Computed values

When GaCr4 (I4/m, #87) is calculated with r2SCAN, the mean atomic volume is 11.8 Å3/atom.